Calculations on a Cl dopant on an Al site in cubic PtAl intermetallic (P213, #198) with r²SCAN + defect scattering theory (remark: not checked against measurements; only the initial slope, as a whole at.% may add far less) yield a residual resistivity per atomic percent in the dilute limit of 182 μΩ cm per at.%.
Calculations on cation–anion codoped Pca2₁ ZrO<sub>2</sub> (Ta on 12.5% of cation sites, N on 6.25% of anion sites) (stress-free, single Zr<sub>28</sub>Ta<sub>4</sub>O<sub>60</sub>N<sub>4</sub> special quasirandom structure, collective polarization reversal through the Pbcm intermediate with oxygen crossing the cation planes) with GGA-PBEsol (remark: the same calculation in r2SCAN+rVV10 missed its lab check; real films switch at far lower fields) yield an intrinsic coercive field for forward switching, from the steepest slope of the energy path of 14.9 MV/cm and an E<sub>c</sub> (intrinsic, max. path slope, backward) of 14.2 MV/cm.
With ωB97M-V//ωB97X-D3(BJ), we obtain for the gas-phase ion-pair formation e⁻ + WH → W⁺ + H⁻ + e⁻ (remark: not checked against measurements; includes a large, rough spin-orbit shift) an E<sub>th</sub> (thermochemical, 0 K) of 9.68 eV.
Calculations on NH<sub>3</sub>-adsorbed hydroxylated anatase TiO<sub>2</sub> (001) surface, 4.7 terminal OH groups/nm² (adsorbed without dissociation, 0.78/nm²) with ωB97M-V//r²SCAN+rVV10 (remark: not checked against measurements; the real surface's reconstruction is left out; at best metastable, as a reacted form is lower in r2SCAN+rVV10) yield an adsorption energy (negative if bound) of -0.84 eV.
With r²SCAN, we obtain for a Zn atom (bonded to 4 O; 2.41 Å from the defect) at an O vacancy holding one H (charge +1; as H on metal; the missing O was bonded to 1 In, 1 Ga and 1 Zn; nearest metals In at 1.9 Å, Ga at 2.3 Å, Zn at 2.4 Å, In at 2.8 Å and In at 3.4 Å) in glassy InGaZnO<sub>4</sub> (remark: such values missed their lab check; a learned potential made the glass) a zinc-67 quadrupolar coupling C_Q of 34.1 MHz and an electric field gradient asymmetry parameter of 0.66.
With HSE, we obtain for a substitutional chlorine impurity (Cl_O) in an amorphous oxide of In and Ga in the atomic ratio 1:5 (O site, d(O–Ga) = 1.89, 1.93, 2.06, 2.28 Å in the pristine structure) (remark: a learned potential made the glass; not checked against measurements; one site in one model; includes a lasting rearrangement of the glass; a lower form of another sort isn't counted) a (+1/-1) thermodynamic transition level below the conduction band edge of -0.66 eV.
With rev-vdW-DF2, we obtain for a 3-atom magnesium nucleus on the clean α-Al<sub>2</sub>O<sub>3</sub>(0001) surface (lowest-energy isomer identified, without surface reaction) (remark: the same calculation in r2SCAN+rVV10 missed its lab check) a binding energy per atom relative to isolated adatoms (positive = bound) of 0.29 eV, an energy to remove one atom from the cluster as an isolated adatom of 1.01 eV, an energy per atom relative to the bulk metal of -0.16 eV and a cluster binding energy per atom with respect to atoms in vacuum (> 0 if bound) of 1.53 eV.
Calculations on the reaction of the OH⁻ anion with Ge(OH)<sub>2</sub>F–OGe(OH)<sub>3</sub> (model compound for GeO<sub>2</sub>) that cleaves the Ge–O linkage in water (with 3 extra explicit water molecules and 1 M etchant, via an associative route other than the lowest route identified) with LC-ωPBE-D3(BJ)/SMD//B3LYP-D4 (remark: this method missed its lab check) yield a maximum Gibbs energy rise from the reactants or any minimum to a later transition state at 25 °C of 63.0 kJ mol⁻¹.